[r2SCAN+rVV10] ordered Ta0.5Nb0.5W3 [P4/mmm], neutral tantalum vacancy (V_Ta), 32-atom cell: mean density of states in a window of roughly ±0.4 eV centred on E_F = 0.514 states/eV per atom
[r2SCAN+D3(BJ)-ATM] SrSiO3 [Pm-3m], Ba substituting for Sr, 1 in 8: substitutional energy = 1.5 eV
[r2SCAN+D3(BJ)] Ag5Sn(010) slab [Cmmm], 18.1 Å film: mean density of states in a window of roughly ±0.2 eV centred on E_F = 0.343 states/eV per atom
[PET-MAD-S 1.6 (machine-learned potential)] Ca3MgCuSe5 [Imm2] (remark: doubtful: the cell and its end members may not have kept one structure): mixing enthalpy with respect to Immm Mg4CuSe5 and Immm Ca4CuSe5 = 28.26 meV atom⁻¹
[HSE06] Mg6Pt5Ag [P2/m]: calculated energy gap = 0.0 eV
[r2SCAN+rVV10] Sc4CoPd2Zn(10-10) slab [R-3m], 4.0 Å film: calculated energy gap = 0.0 eV
[r²SCAN] ZrTiMoCu [F-43m], hafnium-for-titanium substitution (Hf_Ti), 1 in 8: substitutional energy = 0.0 eV
[PBEsol] ordered Ba0.75Ca0.25 [P4/mmm]: mean density of states in a window of roughly ±0.4 eV centred on E_F = 1.501 states/eV per atom
[TM] SrHgPb [Cmc21]: mean density of states in a window of roughly ±0.4 eV centred on E_F = 0.264 states/eV per atom
[vdW-DF-C09] La10In3Sb3 [P-62m], neutral antimony interstitial (Sb_i), 32-atom cell: mean density of states in a window of roughly ±0.4 eV centred on E_F = 1.162 states/eV per atom
[PET-OMat-S (machine-learned potential)] ScHf2N3(10-10) slab [P-3m1], 13.7 Å film: γ_surf = 2.7 J m-2
[MS1] MgTeO4 [F-43m]: absorption edge at α = 10 μm⁻¹ = 4.303 eV, reflectivity R(λ = 589 nm) = 4.145 %, index of refraction at 589 nm = 1.511, optical constant k at λ = 589 nm = 0.000, index of refraction at 193 nm = 1.472, optical constant k at λ = 193 nm = 0.000
[r²SCAN] Sc14HfTi [Amm2], neutral Sc vacancy (site 7 of 7), 32-atom cell: mean density of states in a window of roughly ±0.4 eV centred on E_F = 1.564 states/eV per atom
[PBEsol] Ta2Cr [I4/mmm], Ti substituting for Cr, 1 in 9: substitutional energy = 0.4 eV
[PBEsol] C15 PuIr2, calcium-for-plutonium substitution (Ca_Pu), 1 in 8: mean density of states in a window of roughly ±0.4 eV centred on E_F = 1.974 states/eV per atom, spin polarization ratio near the Fermi energy = 70.86 %, total spin moment m_s of the cell = 32.85 μ_B, maximum atom-resolved spin moment = 4.727 μ_B
[r2SCAN+SOC] rock-salt indium monotelluride, ruthenium-for-indium substitution (Ru_In), 1 in 16: substitutional energy = 0.9 eV
[revTPSS] LaRh4Hg [F-43m]: mean atomic volume = 17 Å3/atom
[SOGGA] Sc2Zr2N3(001) slab [C2/m], 10.9 Å film: mean density of states in a window of roughly ±0.2 eV centred on E_F = 0.587 states/eV per atom
[LDA] YO [R-3m], (10-10) surface, 10.3 Å film (remark: doubtful: it includes the strain energy of another functional's geometry): γ_surf = 1.2 J m-2
[HSE06] TiMnPtAl [F-43m], V substituting for Ti, 1 in 8 (remark: doubtful: it includes the strain energy of another functional's geometry): substitutional energy = 1.7 eV
[HISS] Mo2ReSSe5 [Cm], 2D sheet, 2 layers: mean density of states in a window of roughly ±0.2 eV centred on E_F = 0.426 states/eV per atom
[r²SCAN] BaV2F6 [P-31m], neutral H interstitial, 27-atom cell (remark: not the ground state): displacement d_max of the most displaced host atom = 1.934 Å
[HSE06] MgIn2Bi [P4/mmm], neutral bismuth-on-indium antisite defect (Bi_In), 32-atom cell: mean density of states in a window of roughly ±0.4 eV centred on E_F = 0.376 states/eV per atom
[PET-OMat-S (machine-learned potential)] Cu3Al [P63/mmc]: mean atomic volume = 12 Å3/atom
[HSE06] In3AlPAs3 [Pm], Pb substituting for Al, 1 in 4 (remark: doubtful: it includes the strain energy of another functional's geometry): substitutional energy = 1.9 eV
[PBEsol] DyAgSb2 [P4/nmm]: formation energy per atom = -0.7 eV/atom
[r2SCAN+rVV10] In5GaP6 [P2], oxygen-for-phosphorus substitution (O_P) (next to 1 Ga and 3 In), 1 in 12: calculated energy gap between occupied and unoccupied states = 0.000 eV
[vdW-DF2] zinc telluride (ZnTe) [P42/mnm], (100) slab, 11.1 Å film: calculated energy gap = 1.4 eV; vs measured: bulk ZnTe (F-43m): band gap 2.3 eV (300 K)
[PBEsol] SrGe, (001) film, about 10 Å thick, with Ba for the outermost Sr: mean distance to the closest neighbouring atom = 2.896 Å, thickness between the outermost atoms = 9.096 Å, substituent–host nearest-neighbor distance in the film = 3.333 Å
[PBEsol] Ta3Al [Cmcm], (001) surface, 4.7 Å film: γ_surf = 2.4 J m-2
[PBEsol] CaPd2PAs [I4mm]: calculated energy gap = 0.0 eV
[HSE06] Mg4Rh7As6 [Im-3m], copper-for-magnesium substitution (Cu_Mg), 1 in 8: substitutional energy = 1.5 eV